At the r2SCAN+rVV10 level, a freestanding (011)-oriented monoclinic Hf0.5Zr0.5O2 (P21/c) thin film with a thickness of 8 cation layers (alternating Hf/Zr layers, coverage of 1 H2O per 38 Å² surface cell on each side) (remark: not checked against measurements) shows an effective coordination number in cation layer 1 from the surface, averaged over both faces of 5.8, an effective coordination number in cation layer 2 from the surface, averaged over both faces of 6.65, an effective coordination number in cation layer 3 from the surface, averaged over both faces of 6.8 and an effective coordination number in cation layer 4 from the surface, averaged over both faces of 6.7.